Calculated properties

KGeP (R3m)
functional: HSE06+D3
calculated least direct gap: 2.17 eV
calculated band gap with spin-orbit coupling: 1.41 eV
density: 3.32 g/cm³
energy above competing phases: 9 meV/atom